Simulation summary

| formula | symmetry | functional | result |
|---|---|---|---|
| Rb5PuO6 | C2/m | DFT-r2SCAN | electron effective mass 30.00 m₀ |
| Ta2VMo | Fm-3m | DFT-r2SCAN | Ta–Mo nearest-neighbor distance 2.78 Å; Ta–V nearest-neighbor distance 2.78 Å |
| Na₂Co(CO₃)₂ | P1̄ | r2SCAN+U | energy above the ground-state hull 3 meV/atom; mass density 3.26 g/cm3 |
| Mg₂Ni₃IrSi₄ | P4̄m2 | DFT-r2SCAN | position of the reflectivity dip 630 nm; reflectance at the dip 56 % |
| antiperovskite Mn3IrN | Pm-3m | DFT-r2SCAN | unscreened Drude plasma energy 3.26 eV; α_s (opaque sample) 42 %; visible transmittance T_vis at a film thickness of 10 nm 20 %; mean interband ε″ (800–2500 nm) 38 |
| Co₃GeSi₂ | P6/mmm | DFT-r2SCAN | lightness in the CIE L*a*b* color space 79; CIELAB a* (+ red, − green) 1; b* value 22; CIE 1976 a,b chroma 22 |
| C14H8N2 | P21/c | r2SCAN+rVV10 shifted to the HSE06 gap | refractive index at 589 nm for light polarized at 15° to a 1.64; refractive index along the b axis at 589 nm 2.39; principal index of refraction at λ = 589 nm with vibration direction 18° from c 2.73 |
| Fr₂RbVF₆ | R3̄m | r2SCAN+U | energy above the ground-state hull 0.0 meV/atom; mass density 5.73 g/cm3; DFT+SOC formation energy -3.145 eV per atom |
| HfCoGa5 | P4/mmm | DFT-r2SCAN | density of states at the Fermi level with spin-orbit coupling 0.33 per eV per atom |
| Rb₂Mn(HPO₄)(H₂PO₄)F₂ | P2₁ | r2SCAN+U | mean Bader charge on rubidium atoms 0.91 e; mean Bader charge on manganese atoms 1.99 e; mean Bader charge on hydrogen atoms 0.66 e; mean Bader charge on phosphorus atoms 3.87 e; mean Bader charge on oxygen atoms -1.51 e; mean Bader charge on fluorine atoms -0.74 e |
| Ni₃In₂Te₂ | R3̄m | DFT-r2SCAN | normalized first moment of the occupied Te 5s projected density of states about E_F -12.11 eV; tellurium 5p occupation number per atom 4.2; normalized first moment of the occupied Te 5p projected density of states about E_F -4.13 eV |
| GeV2O6 | P-1 | DFT-HSE06 | max. abs. magnetic moment per V atom (within atomic spheres) 0.79 Bohr magnetons |